Compound & Space group & System & Method & Result \\
\hline
BaAgAl$_2$ & R$\bar{3}$m & lattice fixed to that of BaAgZn$_2$ & MS-PBEl & average DOS within approximately ±0.2 eV of the Fermi level 0.810 states/eV per atom; average Fermi velocity 3.876 10⁵ m/s \\
PtPdGeSi & Pm & -2% uniaxial strain along [001] & DFT (PBEsol) & average DOS within approximately ±0.2 eV of the Fermi level 0.240 states/eV per atom; E$_{strain}$ 2.797 meV/atom; longitudinal stress in uniaxial tension (+) or compression (−) -2.948 GPa \\
Mn$_4$Pt$_2$ZnCu & C222 & - & BEEF-vdW & average DOS within approximately ±0.2 eV of the Fermi level 0.482 states/eV per atom; maximum site-projected spin moment 3.540 Bohr magnetons \\
Zr$_6$CrAs$_2$ & P$\bar{6}$2m & - & MS-PBEl & average DOS within approximately ±0.2 eV of the Fermi level 0.834 states/eV per atom \\